Calculated properties

According to MACE-MPA-0 (machine-learned potential), S2 Se1 Zn3 (P3m1) has a volume of 21.3 Å³/atom.
According to PBE0@PBE, a sheet of Ga6Se5S (remark: doubtful) has an ionization energy of 6.78 eV.
At the r2SCAN+D4 level, C2 Cs1 Lu1 O6 (C2/c) (-2% uniaxial strain along [100]) (remark: doubtful) shows a hole mass (harmonic mean over directions) of 2.980 m_e.
At the GGA-PBE level, MgCd2BeTe4 (Cm) shows a hole mass (harmonic mean over directions) of 0.257 m_e.
According to CHGNet 0.3.0 (machine-learned potential), Ge1 Pd2 Pt2 Si3 (Pm) (-3.6% uniaxial strain along [100]) has an energy relative to the unstrained cell of 3.757 meV/atom and a uniaxial stress, positive in tension of -2.675 GPa.
According to GGA-PBEsol, O6 Sn1 Sr2 Ti1 (I4/m) has a density of 5.825 g/cm³, a mean distance to the nearest neighbour of 2.089 Å, a lattice constant a of 5.577 Å, a lattice constant c of 8.024 Å and a mean distance from the Ti site to its 6 nearest neighbours of 1.954 Å.
At the GGA-PBEsol level, BaHf2W2S6 (P4/mmm) shows a formation energy of -1.10 eV/atom.
At the PET-OMat-S (machine-learned potential) level, TiHf2CN2 (P-3m1) shows a formation energy of -1.53 eV/atom.